Simulation summary

When the (110) surface of FeCo2Pt (P4mm) (5.6 Å film) is calculated with DFT-PBEsol, the net magnetic moment μ is 1.69 μ_B/atom.
We ran hybrid DFT (HSE06) on a (110) film of TiMnRhGe (about 13 Å thick, with Pb for the outermost Ge) and found that its net magnetic moment μ is 0.33 μ_B/atom.
We ran hybrid DFT (HSE06) on La4FeCo3Sn4N4 (I-42m, No. 121) (remark: doubtful) and found that its net magnetic moment μ is 0.25 μ_B/atom.
When the Fe-Ni compound FeNi5 (Pmmm, No. 47) is calculated with DFT-PBEsol, the net magnetic moment μ is 0.95 μ_B/atom.